{"compound": "SnBiSe3", "space_group": "P21/m", "system": "(010) surface, 8.1 Å film", "method": "r²SCAN", "electron affinity (EA) [eV]": 4.08}
{"compound": "monoclinic Ba2HfSe4", "space_group": "No. 11", "system": "neutral Li_{i}, 28-atom cell, from the pure elements", "method": "r2SCAN+SOC", "remark": "doubtful: it includes the strain energy of another functional's geometry", "defect formation energy [eV]": -0.23}
{"compound": "monoclinic Zn2Ga2Al3 (100)", "space_group": "No. 12", "system": "22.8 Å film", "method": "BLYP", "remark": "doubtful: it includes the strain energy of another functional's geometry", "surface formation energy [J/m2]": 0.23}
{"compound": "tetragonal Ta3TiVC5 (110)", "space_group": "No. 107", "system": "4.4 Å film", "method": "HSE", "remark": "doubtful: it includes the strain energy of another functional's geometry", "surface formation energy [J/m2]": 1.85}